First-principles data

r²SCAN+U predicts that CaMg2NpO6 (space group R3) has a magnetization of 0.094 T.
r²SCAN+U predicts that Cu2SnV3(PO4)6 (space group P1) has a magnetization of 0.079 T.
r²SCAN gives CaMn4P12 (space group Im-3) a magnetization of 0.27 T and a P(E_F) of -95 %.
r²SCAN predicts that AgBi6O4(AsO4)4 (space group P-1) has a magnetization of 0.026 T.
r²SCAN+U gives MgUF5 (space group C2/c) a magnetization of 0.32 T.
r²SCAN predicts that Sc3Cu2In4 (space group C2/m) has a magnetization of 0.085 T and a P(E_F) of 4 %.
r²SCAN predicts that V5Mn6Ge (space group Cmmm) has a magnetization of 0.37 T and a P(E_F) of 64 %.
r²SCAN gives NaPuF5 (space group P-1) a magnetization of 0.48 T.
r²SCAN gives CoPtGe (space group P2_1/m) a magnetization of 0.40 T and a P(E_F) of -46 %.
r²SCAN+rVV10 predicts that K3CeCu2Cl9 (space group C2/m) has a magnetization of 0.046 T and a P(E_F) of 36 %.
r²SCAN predicts that Li2EuSiO4 (space group P3121) has a magnetization of 0.91 T.
r²SCAN+U predicts that In3PuCl6 (space group P2_1/c) has a magnetization of 0.18 T.
r²SCAN+U gives K3FeO4 (space group Pnma) a magnetization of 0.26 T.
r²SCAN predicts that MgTi2V (space group P4/mmm) has a magnetization of 0.19 T and a P(E_F) of -43 %.
r²SCAN predicts that NiRh5Ir6 (space group Immm) has a magnetization of 0.12 T and a P(E_F) of 8 %.
r²SCAN predicts that AcZnPuO6 (space group P312) has a magnetization of 0.086 T.